Computed values

Within r²SCAN, Ag₃InRb₂ [Pmma, #51] is found to have a majority-minus-minority spin polarisation of the current of 0.00 %, a lowest intraband plasma frequency over all polarization directions of 2.03 eV, a max. eigenvalue of the ωp tensor of 2.29 eV, an electron mean free path–resistivity product λρ_0 of 69.2 10⁻¹⁶ Ω m², a resistivity × electron MFP, best axis of 62.1 10⁻¹⁶ Ω m² and a ρ0λ along the worst transport axis of 79.3 10⁻¹⁶ Ω m².

Within r²SCAN, FeB-type MnB [Pnma] is found to have a majority-minus-minority spin polarisation of the current of -25 %, a lowest intraband plasma frequency over all polarization directions of 2.76 eV, a max. eigenvalue of the ωp tensor of 2.77 eV, an electron mean free path–resistivity product λρ_0 of 24.0 10⁻¹⁶ Ω m², a resistivity × electron MFP, best axis of 23.3 10⁻¹⁶ Ω m² and a ρ0λ along the worst transport axis of 25.5 10⁻¹⁶ Ω m².

Within r²SCAN, Pd4S [P-421c] is found to have a majority-minus-minority spin polarisation of the current of 0.00 %, a lowest intraband plasma frequency over all polarization directions of 2.07 eV, a max. eigenvalue of the ωp tensor of 2.88 eV, an electron mean free path–resistivity product λρ_0 of 21.5 10⁻¹⁶ Ω m², a resistivity × electron MFP, best axis of 18.1 10⁻¹⁶ Ω m² and a ρ0λ along the worst transport axis of 34.2 10⁻¹⁶ Ω m².

Within r²SCAN, ZrAl3-type InPd₃ is found to have a majority-minus-minority spin polarisation of the current of 0.00 %, a lowest intraband plasma frequency over all polarization directions of 3.15 eV, a max. eigenvalue of the ωp tensor of 3.31 eV, an electron mean free path–resistivity product λρ_0 of 31.1 10⁻¹⁶ Ω m², a resistivity × electron MFP, best axis of 29.3 10⁻¹⁶ Ω m² and a ρ0λ along the worst transport axis of 35.4 10⁻¹⁶ Ω m².

V5Si3N [P63/mcm] was studied in r²SCAN, where its majority-minus-minority spin polarisation of the current equals 0.00 %, its lowest intraband plasma frequency over all polarization directions equals 2.70 eV, its max. eigenvalue of the ωp tensor equals 3.04 eV, its electron mean free path–resistivity product λρ_0 equals 15.6 10⁻¹⁶ Ω m², its resistivity × electron MFP, best axis equals 13.3 10⁻¹⁶ Ω m² and its ρ0λ along the worst transport axis equals 17.0 10⁻¹⁶ Ω m².

AuHfNi [Pnma, #62] was studied in r²SCAN, where its majority-minus-minority spin polarisation of the current equals 0.00 %, its lowest intraband plasma frequency over all polarization directions equals 2.63 eV, its max. eigenvalue of the ωp tensor equals 4.42 eV, its electron mean free path–resistivity product λρ_0 equals 16.8 10⁻¹⁶ Ω m², its resistivity × electron MFP, best axis equals 11.8 10⁻¹⁶ Ω m² and its ρ0λ along the worst transport axis equals 26.5 10⁻¹⁶ Ω m².

Within r²SCAN, B₃Ni₅ [I4/mcm, #140] is found to have a majority-minus-minority spin polarisation of the current of 0.00 %, a lowest intraband plasma frequency over all polarization directions of 2.80 eV, a max. eigenvalue of the ωp tensor of 3.79 eV, an electron mean free path–resistivity product λρ_0 of 12.7 10⁻¹⁶ Ω m², a resistivity × electron MFP, best axis of 11.0 10⁻¹⁶ Ω m² and a ρ0λ along the worst transport axis of 18.5 10⁻¹⁶ Ω m².

Within r²SCAN+rVV10, LiS₈Sn₄ [R-3m, #166] is found to have a majority-minus-minority spin polarisation of the current of 0.00 %, a root mean square Fermi velocity of 4.97 10⁵ m/s, a lowest intraband plasma frequency over all polarization directions of 1.27 eV, an electron mean free path–resistivity product λρ_0 of 48.6 10⁻¹⁶ Ω m², a resistivity × electron MFP, best axis of 36.9 10⁻¹⁶ Ω m² and a ρ0λ along the worst transport axis of 133.6 10⁻¹⁶ Ω m².

Within r²SCAN, CuLiSr [C2/m, #12] is found to have a majority-minus-minority spin polarisation of the current of 0.00 %, a lowest intraband plasma frequency over all polarization directions of 3.32 eV, a max. eigenvalue of the ωp tensor of 4.30 eV, an electron mean free path–resistivity product λρ_0 of 18.2 10⁻¹⁶ Ω m², a resistivity × electron MFP, best axis of 15.4 10⁻¹⁶ Ω m² and a ρ0λ along the worst transport axis of 24.8 10⁻¹⁶ Ω m².

LaPtSi₂ [Cmcm, #63] was studied in r²SCAN, where its majority-minus-minority spin polarisation of the current equals 0.00 %, its lowest intraband plasma frequency over all polarization directions equals 3.30 eV, its max. eigenvalue of the ωp tensor equals 5.00 eV, its electron mean free path–resistivity product λρ_0 equals 18.0 10⁻¹⁶ Ω m², its resistivity × electron MFP, best axis equals 14.9 10⁻¹⁶ Ω m² and its ρ0λ along the worst transport axis equals 29.2 10⁻¹⁶ Ω m².

Y2AsS [R-3m] was studied in r²SCAN, where its majority-minus-minority spin polarisation of the current equals 0.00 %, its lowest intraband plasma frequency over all polarization directions equals 4.82 eV, its max. eigenvalue of the ωp tensor equals 5.30 eV, its electron mean free path–resistivity product λρ_0 equals 17.3 10⁻¹⁶ Ω m², its resistivity × electron MFP, best axis equals 15.7 10⁻¹⁶ Ω m² and its ρ0λ along the worst transport axis equals 18.3 10⁻¹⁶ Ω m².

Sc2ZrAg [Fm-3m] was studied in r²SCAN, where its majority-minus-minority spin polarisation of the current equals 10 %, its lowest intraband plasma frequency over all polarization directions equals 3.16 eV, its max. eigenvalue of the ωp tensor equals 3.16 eV, its electron mean free path–resistivity product λρ_0 equals 21.1 10⁻¹⁶ Ω m², its resistivity × electron MFP, best axis equals 21.1 10⁻¹⁶ Ω m² and its ρ0λ along the worst transport axis equals 21.1 10⁻¹⁶ Ω m².

Within r²SCAN, δ-Al₃Pd₂ is found to have a majority-minus-minority spin polarisation of the current of 0.00 %, a lowest intraband plasma frequency over all polarization directions of 5.01 eV, a max. eigenvalue of the ωp tensor of 6.29 eV, an electron mean free path–resistivity product λρ_0 of 14.6 10⁻¹⁶ Ω m², a resistivity × electron MFP, best axis of 12.9 10⁻¹⁶ Ω m² and a ρ0λ along the worst transport axis of 19.8 10⁻¹⁶ Ω m².

Within r²SCAN, HfN₂Zr [P4/mmm, #123] is found to have a majority-minus-minority spin polarisation of the current of 0.00 %, a lowest intraband plasma frequency over all polarization directions of 8.99 eV, a max. eigenvalue of the ωp tensor of 9.12 eV, an electron mean free path–resistivity product λρ_0 of 6.7 10⁻¹⁶ Ω m², a resistivity × electron MFP, best axis of 6.6 10⁻¹⁶ Ω m² and a ρ0λ along the worst transport axis of 6.8 10⁻¹⁶ Ω m².

InMg₂N [P6₃/mmc, #194] was studied in r²SCAN, where its majority-minus-minority spin polarisation of the current equals 0.00 %, its lowest intraband plasma frequency over all polarization directions equals 2.04 eV, its max. eigenvalue of the ωp tensor equals 5.80 eV, its electron mean free path–resistivity product λρ_0 equals 18.7 10⁻¹⁶ Ω m², its resistivity × electron MFP, best axis equals 14.1 10⁻¹⁶ Ω m² and its ρ0λ along the worst transport axis equals 54.3 10⁻¹⁶ Ω m².

F₁₁I₂Sb₂ [C2, #5] was studied in r²SCAN+rVV10, where its majority-minus-minority spin polarisation of the current equals 0.00 %, its root mean square Fermi velocity equals 3.33 10⁵ m/s, its lowest intraband plasma frequency over all polarization directions equals 0.08 eV, its electron mean free path–resistivity product λρ_0 equals 76.5 10⁻¹⁶ Ω m², its resistivity × electron MFP, best axis equals 25.9 10⁻¹⁶ Ω m² and its ωp,a equals 1.07 eV.

Y4Pd3Ga [Pmm2] was studied in r²SCAN, where its majority-minus-minority spin polarisation of the current equals 0.00 %, its lowest intraband plasma frequency over all polarization directions equals 2.02 eV, its max. eigenvalue of the ωp tensor equals 4.04 eV, its electron mean free path–resistivity product λρ_0 equals 19.7 10⁻¹⁶ Ω m², its resistivity × electron MFP, best axis equals 12.2 10⁻¹⁶ Ω m² and its ρ0λ along the worst transport axis equals 46.9 10⁻¹⁶ Ω m².

Pd4GaSn [Pnma] was studied in r²SCAN, where its majority-minus-minority spin polarisation of the current equals 0.00 %, its lowest intraband plasma frequency over all polarization directions equals 4.42 eV, its max. eigenvalue of the ωp tensor equals 5.38 eV, its electron mean free path–resistivity product λρ_0 equals 14.5 10⁻¹⁶ Ω m², its resistivity × electron MFP, best axis equals 11.6 10⁻¹⁶ Ω m² and its ρ0λ along the worst transport axis equals 18.1 10⁻¹⁶ Ω m².

S₂Sc₃Te₂ [C2/m, #12] was studied in r²SCAN+rVV10, where its majority-minus-minority spin polarisation of the current equals 0.00 %, its root mean square Fermi velocity equals 5.05 10⁵ m/s, its lowest intraband plasma frequency over all polarization directions equals 2.26 eV, its electron mean free path–resistivity product λρ_0 equals 31.0 10⁻¹⁶ Ω m², its resistivity × electron MFP, best axis equals 19.7 10⁻¹⁶ Ω m² and its ρ0λ along the worst transport axis equals 48.6 10⁻¹⁶ Ω m².

CoLaSi₂ [Cmcm, #63] was studied in r²SCAN, where its majority-minus-minority spin polarisation of the current equals 0.00 %, its lowest intraband plasma frequency over all polarization directions equals 2.23 eV, its max. eigenvalue of the ωp tensor equals 5.10 eV, its electron mean free path–resistivity product λρ_0 equals 14.2 10⁻¹⁶ Ω m², its resistivity × electron MFP, best axis equals 9.4 10⁻¹⁶ Ω m² and its ρ0λ along the worst transport axis equals 44.6 10⁻¹⁶ Ω m².

Within r²SCAN, Ge₃Mo₅ [I4/mcm, #140] is found to have a majority-minus-minority spin polarisation of the current of 0.00 %, a lowest intraband plasma frequency over all polarization directions of 2.98 eV, a max. eigenvalue of the ωp tensor of 3.34 eV, an electron mean free path–resistivity product λρ_0 of 17.3 10⁻¹⁶ Ω m², a resistivity × electron MFP, best axis of 14.7 10⁻¹⁶ Ω m² and a ρ0λ along the worst transport axis of 18.9 10⁻¹⁶ Ω m².

Within r²SCAN, Al₃C₃Zr [P6₃/mmc, #194] is found to have a majority-minus-minority spin polarisation of the current of 0.00 %, a lowest intraband plasma frequency over all polarization directions of 1.00 eV, a max. eigenvalue of the ωp tensor of 5.15 eV, an electron mean free path–resistivity product λρ_0 of 21.0 10⁻¹⁶ Ω m², a resistivity × electron MFP, best axis of 14.3 10⁻¹⁶ Ω m² and a ρ0λ along the worst transport axis of 377.0 10⁻¹⁶ Ω m².

Within r²SCAN+rVV10, AgBa [Pnma, #62] is found to have a majority-minus-minority spin polarisation of the current of 0.00 %, a root mean square Fermi velocity of 3.64 10⁵ m/s, a lowest intraband plasma frequency over all polarization directions of 2.30 eV, an electron mean free path–resistivity product λρ_0 of 29.8 10⁻¹⁶ Ω m², a resistivity × electron MFP, best axis of 25.5 10⁻¹⁶ Ω m² and a ρ0λ along the worst transport axis of 33.3 10⁻¹⁶ Ω m².

As₂Hf [Pnma, #62] was studied in r²SCAN+rVV10, where its majority-minus-minority spin polarisation of the current equals 0.00 %, its root mean square Fermi velocity equals 4.45 10⁵ m/s, its lowest intraband plasma frequency over all polarization directions equals 1.13 eV, its electron mean free path–resistivity product λρ_0 equals 94.6 10⁻¹⁶ Ω m², its resistivity × electron MFP, best axis equals 62.1 10⁻¹⁶ Ω m² and its ρ0λ along the worst transport axis equals 165.5 10⁻¹⁶ Ω m².